When the gas-phase EI fragmentation pathway MnOBr + e⁻ → MnO + Br⁺ + 2e⁻ is calculated with ωB97M-V//ωB97X-D3(BJ) (remark: not checked against measurements; spin-contaminated), the thermochemical threshold energy at 0 K is 14.91 eV.
We ran ωB97X-D3(BJ) on the transition state of the gas-phase ligand exchange Pt(CH3)3Cp + AlH3 → PtH(CH3)2Cp + AlH2(CH3) (step 1 of the 2-step path with 2S+1 = 1) and found that its Al-C distance (bond that the reaction forms) is 2.37 Å and its Al-C Mayer bond order (bond that the reaction forms) is 0.31.
When the reaction Zn (adatom) + In (top layer) → Zn (top layer) + In (adatom) (an adatom's exchange into the top layer) on InAs(110) clean surface (surface cell area 1.57 nm²) is calculated with r2SCAN+rVV10, the zero-point correction to the activation barrier is -0.01 eV and the zero-point correction to the reaction energy is -0.01 eV.
We ran DFT-r2SCAN on In incorporated on the Hf sublattice next to N incorporated on the O sublattice (In<sub>Hf</sub>–N<sub>O</sub>) in monoclinic hafnium(IV) oxide (P2<sub>1</sub>/c) (charge +4, at a 3-fold site of O, C1 symmetry, local vibrational mode: the 3rd highest of 3) (remark: its lab check passed, but had no case like this; the structure may be metastable in r2SCAN) and found that its harmonic wavenumber is 892 cm-1 and its harmonic wavenumber (¹⁵N in place of ¹⁴N at the defect's N) is 889 cm-1.
When outward migration of sulfur at the Ni/Si-terminated (111) surface of NiSi (axes b < a < c, 1.3 S atoms/nm², from its most stable site up to 2.15 Å deep to that on the surface) is calculated with r2SCAN+rVV10 on rescaled rev-vdW-DF2 geometries (remark: not checked against measurements; a whole plane shifted sideways, so it may depend on the slab's size; metastable, as a structure with a displaced host atom lies over 1 eV lower; the saddle leads to a state with a displaced host atom), the overall barrier (without zero-point energy) is 0.00 eV.
We ran r2SCAN-D4//ωB97X-D3(BJ) on the gas-phase dissociation BOCl → BCl + O (remark: not checked against measurements) and found that its bond dissociation energy at 0 K is 8.39 eV.
We ran rev-vdW-DF2//r2SCAN+rVV10 on the reaction N(surface) + 3 HCl(g) → 3 Cl(surface) + NH3(g) on initially bare AlN(10-10), after replacing 3.2 N per nm² by 3 Cl each (0.93 nm² cell) (remark: not checked against measurements) and found that its mean reaction energy (from zero up to this coverage) is -3.98 eV and its mean reaction energy (from 2.2 per nm² up to this coverage) is -2.51 eV.
We ran transition-state theory on HSE06-D3(BJ)//r2SCAN+rVV10 with a ωB97M-V cluster correction on the reaction Ge2H6(g) → GeH3* + GeH3* (dissociative adsorption; GeH3 goes to the Si atom and GeH3 to the P atom) at the two atoms of one dimer (bare Si and bare P) on otherwise H-covered Si(001) with a (2×1) reconstruction (surface cell area 2.36 nm²) (remark: r2SCAN+rVV10 missed its lab check on barriers) and found that its log10 of the rate of crossing the barrier in s⁻¹ (from the gas at 1 Torr, per free site, 400 °C) is 0.1, its log10 of the rate of crossing the barrier in s⁻¹ (from the gas at 1 Torr, per free site, 600 °C) is 0.7, its log10 of the rate of crossing the barrier in s⁻¹ (from the gas at 1 Torr, per free site, 800 °C) is 1.0, its log10 of the rate of crossing the barrier in s⁻¹ (from the gas at 1 Torr, per free site, 1000 °C) is 1.3, its log10 of the rate constant of crossing the barrier in s⁻¹ (from the adsorbed state, 400 °C) is 7.0 and its log10 of the rate constant of crossing the barrier in s⁻¹ (from the adsorbed state, 600 °C) is 8.3.